Calculated properties

monoclinic Ta2AsPO10 in #5 / r2SCAN / energy of mixing from TaPO5 and TaAsO5 in the C2/c structure 4.191 meV/atom